First-principles data

| crystal | space group | system | method | result |
|---|---|---|---|---|
| RuMoGe2Si2 | Amm2 | - | MACE-MPA-0 (machine-learned potential) | lowest optical phonon at the zone centre (negative if imaginary) 115.3 cm⁻¹ |
| monoclinic palladium diphosphide | C2/c | +1.5% (001) biaxial strain, out-of-plane dimension fixed | LDA | lowest optical phonon at the zone centre (negative if imaginary) 119.2 cm⁻¹ |
| monoclinic ZrPtS₄ | C2/m | -1.6% strain applied along the [001] axis | PET-OMAD-S+D3(BJ) (machine-learned potential) | lowest optical phonon at the zone centre (negative if imaginary) -97.72 cm⁻¹ |
| rhombohedral Ni₄AgCuSn₂ | R-3m | - | PET-OMat-S (machine-learned potential) | lowest optical phonon at the zone centre (negative if imaginary) 69.75 cm⁻¹ |
| 312 MAX phase Ti₃C₂Ge | - | biaxially strained by +1.5% in the (0001) plane | PBEsol | lowest optical phonon at the zone centre (negative if imaginary) 84.68 cm⁻¹ |
| PaOBr3 | C2/m | +2.4% shear strain between [100] and [010] | r2SCAN+D3(BJ) | lowest optical phonon at the zone centre (negative if imaginary) 25.45 cm⁻¹ |
| MgZnO2 | P3m1 | - | PBE | lowest optical phonon at the zone centre (negative if imaginary) 128.5 cm⁻¹; mean electronic relative permittivity 3.767 |
| ZrVN2 | R-3m | - | PET-OMAD-S (machine-learned potential) | lowest optical phonon at the zone centre (negative if imaginary) 84.51 cm⁻¹ |
| rhombohedral PbCdSeTe | R3m | +1.6% strain along [0001], no Poisson relaxation | r²SCAN | lowest optical phonon at the zone centre (negative if imaginary) 34.98 cm⁻¹ |
| trigonal SrCd₂As₂ | P-3m1 | +3% strain along [1-100], no Poisson relaxation | PBEsol | lowest optical phonon at the zone centre (negative if imaginary) 57.96 cm⁻¹ |
| rhombohedral thallium bismuth selenide | R-3m | at the lattice parameters of TlBiS₂ | SevenNet-l3i5 (machine-learned potential) | lowest optical phonon at the zone centre (negative if imaginary) 50.31 cm⁻¹ |
| Li3Ag | Fm-3m | - | PET-OMat-S (machine-learned potential) | lowest optical phonon at the zone centre (negative if imaginary) 162.4 cm⁻¹ |
| tetragonal Pb₂SbBr | P4/mmm | - | PET-MAD-S 1.6 (machine-learned potential) | lowest optical phonon at the zone centre (negative if imaginary) -42.35 cm⁻¹ |
| monoclinic BST50 | Cm | biaxially strained by -1% in the (001) plane | PBEsol | lowest optical phonon at the zone centre (negative if imaginary) 61.67 cm⁻¹ |
| tetragonal VWO₅ | I4mm | - | PBEsol | lowest optical phonon at the zone centre (negative if imaginary) -80.17 cm⁻¹ |
| tin selenide | - | 2D sheet, in-plane ε_xx = ε_yy = +4.8% | SevenNet-0 (machine-learned potential) | lowest optical phonon at the zone centre (negative if imaginary) 42.46 cm⁻¹ |